{"formula": "α-cristobalite SiO2(101) with 4.9 single silanols per nm²", "case": "band of the bend of OH bonded to Si (mixed with the bend of CH bonded to two C and Hf; Si-O stretch of O bonded to Hf and Si; the higher in wavenumber of 2 such; one mode per cell) at the reacting site after the step O-H* + Hf(MeCp)2Me(OMe) → O-Hf(MeCp)2(OMe)* + CH4, 1.6 nm² cell", "xc": "PBEsol", "remark": "not checked against measurements; another conformer than in r2SCAN+rVV10; the product may have lower forms; rough, from few k-points", "in-plane infrared intensity I_x + I_y per cell [km/mol]": 3.6}
{"formula": "InGaZnO4 (amorphous, surface OH: 6.9 nm⁻²)", "case": "band of the bend of OH bonded to Ga and In (the higher in wavenumber of 2 such; one mode per cell) at the reacting site before the step O-AlCl2* + H2O → O-AlCl(OH)* + HCl (earlier: AlCl3 monomer binds at O-H and loses Cl as HCl), supercell cross-section 1.2 nm²", "xc": "PBEsol", "remark": "not checked against measurements; one small patch, and a learned potential made the glass", "I_IR per cell (E ⊥ surface) [km/mol]": 3.4}
{"formula": "bare Ru(0001)", "case": "band of the Ru-O stretch of O bonded to C and Ru (one mode per cell) at the reacting site after the step CoCp(CO)2 → Co(C5H5)(CO)* + CO*, 1.0 nm² cell", "xc": "r2SCAN+rVV10", "remark": "not checked against measurements; the product may have lower forms", "I_IR per cell (E ⊥ surface) [km/mol]": 0.0}
{"formula": "adsorbate-free Ir(111)", "case": "band of the rock of CH2 bonded to C and Ir (mixed with the skeletal bend at C bonded to three C and Ru; twist of CH2 bonded to C and Ir; one mode per cell) at the reacting site after the step Ru(EtCp)2 → C14H17Ru* + H* (Ru(EtCp)2 dissociates at a C-H bond of an ethyl's CH3), supercell cross-section 1.0 nm²", "xc": "PBEsol", "remark": "not checked against measurements; the product may have lower forms", "I_IR per cell (E ⊥ surface) [km/mol]": 0.0}
{"formula": "Si(111), with one OH on each top Si atom", "case": "band of the Si-O stretch of OH bonded to Si (mixed with the motion of the slab's own bonds; the lower in wavenumber of 2 such; 7 modes per cell) at the reacting site before the step O-H* + HfCl4 → O-HfCl3* + HCl, 1.2 nm² cell", "xc": "r2SCAN+rVV10", "remark": "not checked against measurements; an idealized termination", "I_IR per cell (E ⊥ surface) [km/mol]": 0.7}
{"formula": "hydroxylated monoclinic HfO2(-111), with 2.3 terminal OH and 2.3 bridging OH per nm²", "case": "band of the Hf-O stretch of O bonded to three Hf and Si (one mode per cell) at the reacting site after the step O-H* + Si(nPr)Cl3 → O-Si(nPr)Cl2* + HCl, 1.3 nm² cell", "xc": "r2SCAN+rVV10", "remark": "not checked against measurements; the product may have lower forms; less sure, as it couples to atoms that were held", "I_IR per cell (E ⊥ surface) [km/mol]": 0.1}
{"formula": "(0001) surface of β-Si3N4 bearing 6.0 NH2 and 6.0 NH per square nanometer", "case": "band of the rock of NH2 bonded to Si (3 modes per cell) at the reacting site before the step N-H* + HfCp(NMe2)3 → N-Hf(C5H5)(NMe2)2* + HNMe2, supercell cross-section 1.5 nm²", "xc": "PBEsol", "remark": "not checked against measurements; rough, from few k-points", "in-plane infrared intensity I_x + I_y per cell [km/mol]": 370}
{"formula": "bare Mo(110)", "case": "band of the C-H stretch of CH3 bonded to three Mo (the highest in wavenumber of 3 such; one mode per cell) at the reacting site after the step InMe3 → InMe2* + Me*, 1.1 nm² cell", "xc": "r2SCAN+rVV10", "remark": "not checked against measurements; the product may have lower forms", "I_IR per cell (E ⊥ surface) [km/mol]": 0.3}
{"formula": "hydroxylated alpha-Al2O3 (0001) carrying 15.3 × 10¹⁴ bridging OH/cm²", "case": "band of the antisymmetric C-H stretch of CH3 bonded to Si (6 modes per cell) at the reacting site before the step O-SiMe3* + TiCl4 → O-TiCl3* + SiMe3Cl (earlier: SiMe3(NMe2) binds at O-H and loses NMe2 as HNMe2), supercell cross-section 1.4 nm²", "xc": "r2SCAN+rVV10", "remark": "not checked against measurements", "I_IR per cell (E ⊥ surface) [km/mol]": 32}